Calculated properties

PBEsol gives the (100) facet of SrCu₃Ge₂ (space group C2/m) (21.3 Å thick layer) a surface formation energy of 1.11 J/m2.
r2SCAN gives the (100) surface of NaLiTe (space group Pnma) (11.4 Å film) a surface formation energy of 0.62 J/m2.
PET-OMat-S (machine-learned potential) gives the (001) surface of C54 TiGe2 (space group Fddd) (4.4 Å film) a surface formation energy of 1.21 J/m2.
r2SCAN predicts that the (112̄0) facet of Mo₂Ru₃Ni (space group P3m1) (4.1 Å thick layer) has a surface formation energy of 2.76 J/m2.
r2SCAN+rVV10 predicts that the (11-20) surface of TiNbNi2Zn2 (space group P-3m1) (8.5 Å film) has a surface formation energy of 2.59 J/m2.
OFR2 gives the (010) facet of NbW₃Mo (space group Fmm2) (9.0 Å thick layer) (remark: doubtful: it includes the strain energy of another functional's geometry) a surface formation energy of 3.17 J/m2.
rSCAN predicts that the (110) facet of ordered PbS₀.₂Se₀.₈ (space group I4/m) (13.6 Å thick layer) (remark: doubtful: it includes the strain energy of another functional's geometry) has a surface formation energy of 0.30 J/m2.
r2SCAN gives the (100) facet of Sc₂Cu₂Zn₃ (space group C2/m) (4.2 Å thick layer) a surface formation energy of 1.42 J/m2.
PET-OMAD-S (machine-learned potential) predicts that the (001) facet of orthorhombic nickel germanide (space group Pnma) (8.6 Å thick layer) has a surface formation energy of 1.48 J/m2.
r2SCAN gives the (001) surface of Ca2WO5 (space group C2) (10.7 Å film) a surface formation energy of 0.68 J/m2.
r2SCAN predicts that the (110) facet of SrSbS₂I (space group P2₁/m) (16.8 Å thick layer) (remark: doubtful: the cells may differ in a second way, such as a distortion that only some of them made, so their differences needn't come from the stated change) has a surface formation energy of 0.15 J/m2.
r2SCAN gives the (001) facet of Pd₆NiAl₂ (space group Fmmm) (12.0 Å thick layer) a surface formation energy of 1.60 J/m2.